Within DD-r2SCANH with spin-orbit coupling, Mg2Si2AsP3 [C2] is found to have a theoretical band gap of 2.15 eV. Al2Ca3O6 [I4/mmm] was studied in DD-r2SCANH, where its theoretical band gap equals 5.74 eV. Within hybrid DFT (HSE06), SnSb4Te7 [P-3m1] is found to have a theoretical band gap of 0.42 eV. Within hybrid DFT (HSE06), Zr12CdCa7O32 [Cm] is found to have a theoretical band gap of 5.38 eV. Within hybrid DFT (HSE06), ThNI [P4/nmm] is found to have a theoretical band gap of 3.73 eV. Rb2MnF8 [Pnma] was studied in TASK, where its theoretical band gap equals 0.53 eV. Sm3SbO3 [C2/m] was studied in hybrid DFT (HSE06) (remark: 4f levels left out), where its theoretical band gap equals 1.08 eV. Ca3Ga3Ge2TaO14 [P321] was studied in hybrid DFT (HSE06), where its theoretical band gap equals 5.45 eV. Within hybrid DFT (HSE06), perovskite VMnO3 is found to have a theoretical band gap of 1.93 eV. Within DFT (r2SCAN), SnTi2CaO6 [Pmn21] is found to have a theoretical band gap of 1.34 eV. SnRb4O4 [P-1] (start: r²SCAN) was studied in GW (G0W0@r2SCAN), where its theoretical band gap equals 4.70 eV. Within HSE06+D3, CdAl4Sb4S [R3m] is found to have a theoretical band gap of 1.41 eV.